Computed values

amorphous InGaZnO4 of low density (5.24 g/cm³), Zn atom (bonded to 4 O; 3.39 Å from the defect) at an O vacancy holding one H (charge +1; as H on metal; the missing O was bonded to 1 Ga and 2 Zn; nearest metals Ga at 1.6 Å, Zn at 2.0 Å, Zn at 2.1 Å, Zn at 3.4 Å and Ga at 3.6 Å) by r²SCAN (remark: such values missed their lab check; a learned potential made the glass) => ⁶⁷Zn quadrupole coupling C_Q (eQV_zz/h) -17.7 MHz, asymmetry parameter η of the electric field gradient tensor 0.72